The Ga_In–N_O pair in c-In2O3 (charge -1, C1 symmetry, local vibrational mode: the only one) was studied in r2SCAN (remark: its lab check passed, but had no case like this), where its Δω_harm (¹⁴N → ¹⁵N at the defect N) equals -18.9 cm^-1.